Simulation summary

Q: What does r2SCAN meta-GGA give for Ag2CdSiSSe3 (0 1 0) [Cm] (12.2 Å thick film)?
A: The conduction band minimum below the vacuum level is 4.47 eV.